Computed values

Compound & Space group & Case & Functional & Result \\
\hline
cubic barium zirconium oxide & - & neutral missing O atom (V$_{\mathrm{O}}$) & r2SCAN with the RPA's correction & O vacancy formation energy with RPA correction 7.16 eV \\
Li3Ta8Ir8Al3Sn5 & R3m & - & r2SCAN & bulk modulus K 194 GPa \\
ordered SrTe$_{0.4}$S$_{0.6}$ & P$\bar{3}$m1 & - & r2SCAN+rVV10 & magnetization M 0.00 μB/atom \\
Sr$_{2}$Be(SO$_{4}$)(OH)$_{2}$F$_{2}$ & C2 & - & HSEsol & calculated direct gap E$_{g}$^dir 7.52 eV; ρ 3.54 g cm⁻³; energy above the convex hull of competing phases 61 meV atom⁻¹ \\
In$_{4}$Ga$_{2}$O$_{9}$ & Cmcm & - & r2SCAN & formation enthalpy -1.91 eV atom⁻¹ \\
ordered AuGa$_{0.5}$Al$_{0.5}$O$_{2}$ & P$\bar{3}$m1 & - & r2SCAN & atomic volume 11.6 Å^3/atom \\
Sc$_{3}$TiRh$_{4}$SbTe$_{3}$ & P$\bar{4}$3m & - & r2SCAN+rVV10 & bulk modulus K 132 GPa \\
Tl2Mn2O7 & Fd-3m & - & r2SCAN & formation enthalpy -1.47 eV atom⁻¹ \\
Cs$_{3}$Sn$_{2}$Cl$_{7}$ & I4/mmm & - & r2SCAN+rVV10 & atomic volume 35.6 Å^3/atom \\
Ti$_{5}$CuAl$_{4}$ & P4/m & spin-restricted & r2SCAN & calculated band gap 0.00 eV \\
CsTi$_{2}$OTe$_{2}$ & P4/mmm & - & PBEsol & bulk modulus K 51 GPa \\
ordered CdTe$_{0.5}$S$_{0.5}$ & R3m & - & HSE06 & calculated band gap 0.88 eV \\